LaPdAuGe2 in P4/nmm
functional: BLYP
density of states within about 0.2 eV of the Fermi level: 0.426 states/eV per atom

Hf2MoPb in P4/mmm
functional: PBEsol
volume: 20.0 Å³ per atom

Sc-Pt-Zn compound ScPt2Zn in I4/mmm, Pt_Zn^{0} defect, 32-atom simulation cell
functional: r2SCAN
mean outward shift of the defect site's first shell of neighbours: 0.009 Å
largest shift of a host atom: 0.104 Å

Sc-Mn-Pt compound ScMnPt2 in I4/mmm
functional: r2SCAN
lattice constant a: 4.182 Å
lattice constant c: 7.372 Å
density: 12.62 g/cm³
mean distance to the nearest neighbour: 2.787 Å
shortest distance between two atoms: 2.787 Å